First-principles data

According to PBEsol, an ultrathin sheet of PbPS3 (biaxial in-plane strain ε = +1%) has a VBM depth below vacuum of 6.25 eV.
According to LDA, an ultrathin sheet of Ge2MoCrTe6 (biaxial in-plane strain ε = -2%) has a DOS within ~0.2 eV of EF of 0.442 states/eV per atom, a spin polarization P close to the Fermi level of 31.80 % and a largest on-site spin moment of 2.842 Bohr magnetons.